Calculated properties

Formula	Space group	System	Method	Remark	Result
substitutional P on an Si site at the coincidence interface between tetragonal MoSi2(110) and Ti(0001)	-	one solute atom per 0.71 nm², matched at 4:9 surface cells, rotated by 0.1°, Ti strained by 2.8% and 2.5%	RPBE	not checked against measurements; an idealized interface, with no sites tried inside the Ti; a lower structure may exist; a lower, rearranged form isn't counted	E_seg at the most stable segregation site, relative to a substitutional site in bulk MoSi2 (negative if bound) -0.77 eV
(101) face of α-cristobalite (SiO2) bearing 4.9 single silanols (≡Si–OH) per square nanometre	-	reaction O-H* + Ta(NtBu)(NMe2)3 → O-Ta(NtBu)(NMe2)2* + HNMe2 (first ligand exchange), 1.63 nm² cell	RPBE//r2SCAN+rVV10	r2SCAN+rVV10 missed its lab check on barriers; a barrierless path may exist; a lower path may exist	transition-state energy above the adsorbed reactants 0.23 eV; TS energy relative to isolated reactants 0.46 eV; E(TS) − E(adsorbed products) 0.81 eV; overall ΔE‡ including the desorption step (greatest rise from any state to any that follows it) 0.46 eV
hafnon (hafnium orthosilicate)	-	aluminum incorporated on the silicon sublattice paired with hydrogen at an interstitial site, in its lowest form at each charge	r²SCAN	not checked against measurements	relaxation volume in charge state 0 5.6 Å3; strain derivative of the formation energy in charge state 0 under tensile biaxial strain in the (001) plane -66 meV/%; strain derivative of the defect formation energy for uniaxial stress along [100] (tensile strain positive), charge state 0, minimum over defect orientations -62 meV/%; dE_f/dε for uniaxial stress ∥ [100] (ε > 0 in tension, q = 0, max. over orientations) -1 meV/%
Al(iPr-amd)(CH3)2 adsorbed on Al/Cu-terminated η2-CuAl(001) (axes b < c < a)	-	iPr-amd: N,N'-diisopropylacetamidinate	rev-vdW-DF2	-	change in zero-point energy upon adsorption 0.01 eV; net Bader charge of the adsorbate -1.67 e; work function shift on adsorption at 1 adsorbate per 1.48 nm² -0.28 eV; ω_max of the adsorbate (harmonic) 3066 cm-1
Zn-for-Ni substitution in amorphous Ni50Ta50	-	mean over sites	r²SCAN	a learned potential made the glass	electrons lost by Zn according to Bader charge analysis -0.36 e; volume enclosed by the zero-flux surfaces around Zn 13.0 Å3; local moment on the Zn atom 0 μ_B; d_min(Zn–X), X = any neighbouring atom 2.35 Å
intermediate of the gas-phase ligand exchange Cu(dmap)2 + SiH2I2 → Cu(dmap)I + SiH2IOCH(CH2N(CH3)2)(CH3)	-	doublet, with both the old and the new bonds; dmap: 1-dimethylamino-2-propoxide	r2SCAN-D4//ωB97X-D3(BJ)	not checked against measurements	relative enthalpy ΔH at 298 K (isolated reactants taken as zero) -64.1 kJ/mol
single In adatom at a close-packed step of Mo(110)	-	-	transition-state theory on PBEsol with r2SCAN+rVV10's prefactor	the same calculation in r2SCAN+rVV10 missed its lab check on barriers	intralayer hop rate per path on the terrace, 25 °C 8.1e+07 s⁻¹; intralayer hop rate per path on the terrace, 100 °C 6.1e+08 s⁻¹; intralayer hop rate per path on the terrace, 250 °C 6.1e+09 s⁻¹; intralayer hop rate per path on the terrace, 400 °C 2.2e+10 s⁻¹
Si	P63/mmc	hexagonal-diamond structure, in tension along [0001], other stresses relaxed	RPBE	the same calculation in r2SCAN missed its lab check	ideal tensile strength (first maximum of the true stress) 18.5 GPa